First-principles data

Calculations on the reaction 2 RuH2(PF3)4(g) + 3 SiHCl3(g) + H2(g) → Ru2Si3(s) + 8 PF3(g) + 9 HCl(g) with ωB97M(2) with measured sublimation enthalpies and rev-vdW-DF2's formation energy of the solid (remark: the same calculation in ωB97M-V missed its lab check) yield a ΔH(298 K) of reaction of 8.72 eV.
Calculations on one Cl2 molecule in borophosphosilicate glass (BPSG) with 3 B and 2 P atoms per 14 Si atoms (Si28B6P4O75 cell) (one amorphous cell, at its Si8P1O9 ring bottleneck, nearest atom 2.29 Å from the center in the gas-free matrix, minimum penetrant–matrix distance Cl–O 2.68 Å) with rev-vdW-DF2 on r²SCAN+rVV10 geometries (remark: not checked against measurements; the glass is a bond-switching model; bonds of the glass change; a lower path may be missing) yield a bottleneck energy of the easiest permeation path through the glass, relative to the permeant in vacuum of 2.11 eV and an ETS − E_min for diffusion (TS: highest point of the easiest path through the glass, min: lowest-energy site) of 2.66 eV.
Calculations on the lithium–vacancy complex (LiAl–VN) in aluminum nitride (AlN) (lowest formation energy configuration for each q) with HSE (remark: not checked against measurements) yield a lowest eigenvalue of the elastic dipole tensor in charge state 0 (positive for lattice expansion) of 3.9 eV, an intermediate eigenvalue of the elastic dipole tensor in charge state 0 (positive for lattice expansion) of 6.0 eV and a largest principal value of the elastic dipole tensor in charge state 0 (positive for lattice expansion) of 6.8 eV.
With r²SCAN+rVV10//PBE0-D3(BJ), we obtain for the gas-phase reaction SiCl3N(CH3)2 → CH3NCH2 + SiHCl3 (remark: the same calculation in ωB97M-V missed its lab check on main-group barriers) an activation enthalpy at 298 K (one step) of 301.2 kJ mol⁻¹.